{"formula": "Be3Hg2Se3Te2", "sg": "Cm", "xc": "PBEsol", "volume [Å³/atom]": 23.0}